Computed values

- ordered Hf₀.₅Ti₀.₅Si₀.₅Ge₀.₅Te₄, 2D slab: DFT-PBEsol (remark: doubtful) ionization potential 4.59 eV
- β-cristobalite SiO₂ (I4̄2d), ε_biax = +1.5% in the (001) plane: HSE06@PBE calculated bandgap energy 7.45 eV; vs measured: unstrained SiO2 (phase not stated): band gap 9.0 eV (indirect)
- ordered AlTe₀.₅Se₀.₂₅S₀.₂₅ (P3m1): PBE+D3(BJ) crystal density 3.699 g/cc, average nearest-neighbor distance ⟨dNN⟩ 2.518 Å, a-axis lattice constant 3.856 Å, cell parameter along the c axis 16.53 Å, ⟨d⟩ from the Al site to its 4 NNs 2.540 Å
- calcite-type FeBO₃: PBE+U a-axis lattice constant 4.672 Å, cell parameter along the c axis 14.71 Å; vs measured: a = 4.628, c = 14.488 Å (calcite type, 298 K, X-ray powder diffraction)
- ordered CdSe₀.₅Te₀.₅ (P4̄m2): MACE-MPA-0 (machine-learned potential) volume per atom 33.3 Å³ per atom
- rhombohedral KNbO₃: GW (G0W0@LDA) calculated bandgap energy 4.04 eV
- In₅AlSb₂As₄ (Pmm2): DFT-r2SCAN (remark: doubtful: the gap is so narrow that the bands may be crossed or inverted) calculated minimum direct energy gap 0.144 eV
- WGeSi (I4mm), ε_biax = -1.5% in the (001) plane: DFT-PBEsol density of states N(E) averaged over approximately EF ± 0.2 eV 0.179 states/eV per atom, Fermi velocity averaged over the Fermi surface 5.055 10⁵ m/s, elastic strain energy 10.14 meV per atom, mean in-plane stress σ∥ (positive = tensile) -7.657 GPa